Simulation summary

When a neutral B antisite on the C site (B_{C}) (site 2 of 2) in LaYBC2 in I4mm (vs. pure elements, 25 atoms/cell) is calculated with SCAN+rVV10 (remark: doubtful: it includes the strain energy of another functional's geometry), the formation energy is 0.47 eV. When LuWO4Cl in P-1 is calculated with DD-r2SCANH, the calculated maximum bandgap in the neighbourhood of the Fermi energy is 5.895 eV and the calculated HOMO-LUMO gap is 5.895 eV. We ran r²SCAN on a C substitutional on O (C_{O}) (next to 3 Al) in magnesium aluminate in Cmcm (substitution level 1/24) and found that its total spin magnetic moment of the cell is 2 Bohr magnetons and its largest local spin magnetic moment μ_spin is 1.067 Bohr magnetons. We ran PBEsol+SOC on Mn3PtNi4 in Cmmm and found that its electronic density of states near the Fermi level (within about 0.4 eV) is 1.053 states/eV per atom, its largest local spin magnetic moment μ_spin is 3.439 Bohr magnetons and its magnitude of the largest atomic orbital magnetic moment is 0.040 Bohr magnetons.